PBEsol on HSE06 geometries run on cubic indium(III) oxide, Ti-O pair (Ti(In)–Oᵢ), charge +2, spin 1/2, on the In site with 6 O at a mean 2.19 Å, about C1 symmetry, nucleus: In with 6 O at 2.13 to 2.24 Å, 4.94 Å from the atom with the most spin (remark: the sign means little, as η is near 1) finished: ¹¹⁵In nuclear quadrupole coupling constant = 89.3 MHz
HSE06 run on rutile stannic oxide (P4₂/mnm, tetragonal), In substituting for Sn, charge 0, spin 1/2, about Cs symmetry, nucleus: In with 6 O at 2.09 to 2.29 Å, part of the defect, 2.29 Å from the atom with the most spin finished: ¹¹⁵In nuclear quadrupole coupling constant = 158 MHz, asymmetry of the EFG tensor = 0.17, site spin magnetisation (Voronoi-cell integration) = -0.004 electrons, l = 0 projected spin population in the atom's PAW sphere = -0.002 electrons, p contribution to the site's PAW-sphere spin magnetisation = -0.004 electrons, Nd↑ − Nd↓ in the atom's PAW sphere = -0.001 electrons
DD-PBE0 on HSE06 geometries run on gallium(III) nitride (GaN), In-Zn pair (In(Ga)–Zn(Ga)), charge 0, spin 1/2, about Cs symmetry, nucleus: In with 4 N at 2.10 to 2.12 Å, part of the defect, 5.0 Å from the atom with the most spin finished: ¹¹⁵In nuclear quadrupole coupling constant = 50.2 MHz, site spin magnetisation (Voronoi-cell integration) = 0.003 electrons